formula & space group & case & functional & result \\
\hline
As1 B1 O5 Zn1 & #152 & - & HSE12s & calculated E_g (direct) 4.258 eV \\
Be1 Cu2 Ge1 S4 & #82 & (001) plane strained biaxially by -0.5% & GW (G₀W₀@r2SCAN) & calculated E_g (direct) 2.146 eV; median of the optical transition energies 6.336 eV \\
InAlPAs & P3m1 & - & GW (G₀W₀@HSE06) & calculated E_g (direct) 1.867 eV \\
carbon dioxide (CO2) & #64 & at 1 GPa & hybrid DFT (HSE06) & calculated E_g (direct) 9.245 eV; m_h* (harmonic average over directions) 2.338 m_0 \\